Computed values

Formula & Space group & Case & Functional & Remark & Average change in carbon 1s binding energy from its perfect-crystal value for 2 atoms 2.8 Å from the defect center (initial-state approximation) [eV] & Initial-state ΔBE(C 1s) vs. defect-free crystal (single atom at r = 2.9 Å from defect center) [eV] & Carbon 1s initial-state chemical shift in binding energy, referenced to the perfect lattice and averaged over the 2 atoms in the lower-valued of 2 distinct sets lying 3.0 Å from the centre of the defect [eV] & C 1s BE shift vs. defect-free bulk in the initial-state approximation (single atom 3.0 Å from the defect centre, higher-valued of 2 environments at this distance) [eV] & Initial-state ΔBE(C 1s) vs. defect-free crystal (single atom at r = 3.1 Å from defect center) [eV] & Initial-state ΔBE(C 1s) vs. defect-free crystal (single atom at r = 4.2 Å from defect center) [eV] \\
\hline
C & Fd-3m & Ge at a substitutional site next to N at a substitutional site (GeC–NC), charge state -1 & r2SCAN & such values missed their lab check & -1.29 & -0.86 & -0.80 & -0.64 & -1.09 & -1.07 \\